Calculated properties

According to MACE-MPA-0 (machine-learned potential), hexagonal Y-Zr compound YZr<sub>8</sub> (P6/mmm, #191) has a shear modulus (VRH average) of 39.83 GPa, a Hill-averaged Young's modulus of 103.6 GPa, a single-crystal elastic constant C11 of 150.7 GPa, a single-crystal elastic constant C12 of 64.54 GPa, a single-crystal elastic constant C13 of 49.59 GPa and a single-crystal elastic constant C33 of 151.8 GPa. According to GGA-PBEsol, Sr2HfRuO6 (C2/m) (at 10 GPa) has an average DOS within approximately ±0.2 eV of the Fermi level of 0.262 states/eV per atom, a spin polarisation near the Fermi level of -91.68 % and a largest local spin magnetic moment μ<sub>spin</sub> of 1.371 Bohr magnetons.